Task: estimate the r2SCAN+rVV10 result for a surface Ta atom (bonded to 5 N, and to O and N of the adsorbate; 0.2 Å below the adsorbate-free surface's top heavy atom) beside intact adsorbed N2O on structurally distorted (100)-oriented cubic TaN with a bare surface (adsorbed at a surface density of 0.65 × 10¹⁴ per cm²) (remark: the thin slab distorts; the surface is metastable, as it has a lower form; at best metastable, as a reacted form is lower).
Answer: minimum Ta–N bond length 2.21 Å, max. Ta-N bond distance 2.42 Å, distance from surface Ta to the bonded O atom of the adsorbate 1.97 Å and distance from surface Ta to the bonded N atom of the adsorbate 2.05 Å